{"compound": "InAlP2", "space_group": "P-4m2", "system": "-3% (100) biaxial strain", "method": "GFN1-xTB (tight binding)", "ΔE vs. the undeformed cell [meV atom⁻¹]": 15.97, "average of the two in-plane principal stresses (tension taken as positive) [GPa]": -3.583}
{"compound": "ZnMoN2", "space_group": "P6_3mc", "method": "DFT-HSE06", "ΔE_f [eV per atom]": -0.31}
{"compound": "Sr2YInAg2Se6", "space_group": "Cm", "method": "DFT-PBEsol", "lowest optical phonon frequency at Γ (imaginary shown as negative) [cm-1]": 25.42}
{"compound": "W", "system": "[111] axis strained uniaxially by +1%", "measured": "unstrained W (Im-3m): a = 3.16 Å (powder, Debye-Scherrer X-ray diffraction); unstrained W (bcc, Im-3m): density = 19.35 g/cm³ (298 K, uncertain)", "method": "DFT-r2SCAN", "lattice parameter a [Å]": 3.172, "density [g/cm³]": 19.13, "⟨d_NN⟩ [Å]": 2.739, "shortest W–neighbor distance in the first coordination shell [Å]": 2.739, "longest W bond length in the first coordination shell [Å]": 2.771, "mean ε_trans [%]": -0.333}
{"compound": "CaAuSi", "space_group": "P4/nmm", "method": "DFT-HSE06", "volume per atom [Å^3/atom]": 21.7}
{"compound": "Ba2PI", "space_group": "R3m", "method": "DFT-HSE06", "calculated E_g (direct) [eV]": 2.150}
{"compound": "Ni2Cu2Al", "space_group": "I4/mmm", "method": "DFT-PBEsol", "lowest optical phonon frequency at Γ (imaginary shown as negative) [cm-1]": 164.6}
{"compound": "MgCd4Te5", "space_group": "I-4m2", "system": "-3% biaxial strain in the (001) plane", "method": "DFT-HSE06", "remark": "without LO-TO splitting", "highest optical phonon frequency at Γ [cm-1]": 284}
{"compound": "TiAlB4", "space_group": "P6/mmm", "system": "m/n superlattice, m = 1, n = 1", "method": "DFT-PBEsol", "calculated E_g [eV]": 0.00}
{"compound": "Pb3ZrTi2O9", "space_group": "P4mm", "method": "HISS", "volume per atom [Å^3/atom]": 13.3}
{"compound": "Sr2Au2NiO2Se2", "space_group": "I4/mmm", "system": "at the lattice parameters of Sr2Ag2NiO2Se2", "method": "AM05", "electronic density of states near the Fermi level (within about 0.2 eV) [states/eV per atom]": 0.594, "spin polarization P close to the Fermi level [%]": -44.61, "highest spin magnetic moment among all atomic sites [μB]": 0.311}
{"compound": "MgGaAlS3Te", "space_group": "P1", "method": "PET-OMAD-S+D3(BJ) (machine-learned potential)", "Θ_D (elastic) [K]": 278.1}
{"compound": "Li3Lu2ScPt3Si3", "space_group": "Imm2", "method": "PET-OMAD-S (machine-learned potential)", "bulk modulus K [GPa]": 122}
{"compound": "Ti2CuPdAl2", "space_group": "C2/m", "method": "DFT-r2SCAN", "volume per atom [Å^3/atom]": 15.1}
{"compound": "NaInSeTe", "space_group": "I2_12_12_1", "method": "DFT-r2SCAN", "total (electronic + ionic) dielectric constant": 8.4}
{"compound": "perovskite YGaO3", "space_group": "Pnma", "method": "DFT (LDA)", "electron effective mass [m_0]": 0.47}
{"compound": "WCuAl", "space_group": "P3_112", "method": "DFT-PBEsol", "remark": "without LO-TO splitting", "highest optical phonon frequency at Γ [cm-1]": 363}
{"compound": "Ag4BC", "space_group": "P4/mmm", "method": "mBEEF", "remark": "doubtful: the cell and its end members may not have kept one structure", "energy of mixing ΔE_mix (reference states: Ag2B and Ag2C, both in space group Fm-3m) [meV atom⁻¹]": -4.232}
{"compound": "Ag2HgSnS3Se", "space_group": "Cm", "system": "[010] axis strained uniaxially by -1%", "method": "DFT-r2SCAN", "remark": "without LO-TO splitting", "highest optical phonon frequency at Γ [cm-1]": 332}
{"compound": "PdGeS4", "space_group": "P2/m", "system": "P = 8 GPa", "method": "vdW-DF-C09", "remark": "without LO-TO splitting", "highest optical phonon frequency at Γ [cm-1]": 364}
{"compound": "V6Nb", "space_group": "R-3", "method": "DFT-PBEsol", "lowest optical phonon frequency at Γ (imaginary shown as negative) [cm-1]": 125.2}
{"compound": "Al3PAs2", "space_group": "P6_3mc", "system": "[1-100] axis strained uniaxially by -3%", "method": "vdW-DF-cx", "calculated E_g [eV]": 1.25}
{"compound": "Mo3Ir", "space_group": "P2/m", "method": "DFT-HSE06", "remark": "doubtful: it includes the strain energy of another functional's geometry", "ΔE_f [eV per atom]": 0.05}
{"compound": "GeS2", "space_group": "P3_121", "system": "+1.5% (0001) biaxial strain", "method": "HISS", "lowest optical phonon frequency at Γ (imaginary shown as negative) [cm-1]": 48.53}
{"compound": "Cu2HgBrCl2I", "space_group": "P1", "system": "+1.6% biaxial strain parallel to (001), zero out-of-plane strain", "method": "DFT-HSE06", "calculated E_g (direct) [eV]": 1.745, "ΔE vs. the undeformed cell [meV atom⁻¹]": 1.799, "average of the two in-plane principal stresses (tension taken as positive) [GPa]": 0.606}
{"compound": "MgTi2Mo", "space_group": "P4/mmm", "method": "DFT-PBEsol", "electron-phonon resistivity at 300 K [μΩ cm]": 53.2}
{"compound": "AgInSn", "space_group": "Ima2", "method": "vdW-DF-C09", "lowest optical phonon frequency at Γ (imaginary shown as negative) [cm-1]": 41.86}
{"compound": "HfRhNiCu", "space_group": "Pmmm", "system": "+1.6% (001) biaxial strain", "method": "DFT-r2SCAN", "lattice parameter a [Å]": 3.654, "cell length b [Å]": 3.948, "c [Å]": 3.885, "density [g/cm³]": 11.96, "⟨d_NN⟩ [Å]": 2.667, "shortest Cu–neighbor distance in the first coordination shell [Å]": 2.667}
{"compound": "CsCd2BO3Cl2", "space_group": "R32", "method": "LDA+U", "orientationally averaged effective hole mass (harmonic average) [m_0]": 2.095}
{"compound": "Cd3ZnHgSe4Te", "space_group": "Cm", "method": "DFT-PBEsol", "remark": "doubtful: the gap is so narrow that the bands may be inverted", "orientationally averaged effective hole mass (harmonic average) [m_0]": 0.075}
{"compound": "Ca6SeSTe4", "space_group": "C2/m", "method": "DFT-PBEsol", "orientationally averaged effective hole mass (harmonic average) [m_0]": 0.337, "G_VRH [GPa]": 28.66, "aggregate Young's modulus Y (VRH) [GPa]": 70.89, "Poisson's ratio from the Hill-averaged bulk and shear moduli": 0.237, "longitudinal sound speed in the polycrystalline material [km/s]": 4.460}
{"compound": "ZrGeO4", "space_group": "I4_1/a", "system": "+4.5% biaxial strain parallel to (001), zero out-of-plane strain", "method": "DFT-PBEsol", "calculated E_g (direct) [eV]": 3.250}